First-principles data

With r2SCAN, we obtain for a Ga atom (bonded to 4 O at 1.81 to 1.91 Å) (the lower in coupling of 2 such) in low-density amorphous InGaZnO$_{4}$ (4.75 g/cm³) (non-defective cell, melt-quench realization 2) (remark: such values missed their lab check; a learned potential made the glass) a ⁷¹Ga quadrupolar coupling constant C_Q of -13.7 MHz and an asymmetry η$_{Q}$ of the quadrupole coupling tensor of 0.82.